Computed values

## h-BN in P63/mmc, #194, C_{N}-Si_{B} complex, at the measured lattice, charge +1, spin 1/2, about Cs symmetry, nucleus: B with 2 N at 1.43 to 1.44 Å and 1 C at 1.51 Å, 1.51 Å from the atom with the most spin, mean of 2 alike
DFT-HSE06 results
CQ(¹¹B): 4.06 MHz
asymmetry parameter η: 0.09
local spin population from Voronoi analysis: 0.026 electrons
s-projected spin magnetization within the atom's PAW sphere: -0.004 electrons